Crystal, Space group, System, Functional, Remark, Formation energy [eV]
Y3Pt2AgIn3, P31m, "neutral In vacancy, 27-atom cell, from the pure elements", HSE, doubtful: it includes the strain energy of another functional's geometry, 1.30
ordered Ga0.5Al0.5Se0.5S0.5, P-3m1, "neutral sulfur vacancy (V_S), 32-atom host supercell, chemical potentials taken from the elemental phases", PET-OMat-S+D3(BJ) (machine-learned potential), "doubtful: the cell, or its vacuum, may be too small for this result", 3.00
barium palladium silicide (BaPd6Si4), P-6m2, "neutral silicon vacancy (V_Si) (9-fold site), 33-atom host supercell, chemical potentials taken from the elemental phases", MACE-MPA-0 (machine-learned potential), -, 2.33
Ti8CN4, R-3m, "neutral nitrogen vacancy (V_N) (site 2 of 2), 26-atom host supercell, chemical potentials taken from the elemental phases", GGA-PBEsol, -, 4.73